DFT results

AM05 run on SrLa2SnO6 (space group R3), R3 order with 62% unlike pairs (remark: doubtful: it includes the strain energy of another functional's geometry) finished: E − E(R3 order, 71% unlike pairs) = -6.064 meV/atom
HSE06 hybrid DFT run on LiBi2NbO6 (space group R3), R3 order with 67% unlike pairs (remark: doubtful: it includes the strain energy of another functional's geometry) finished: E − E(R3 order, 71% unlike pairs) = 61.87 meV/atom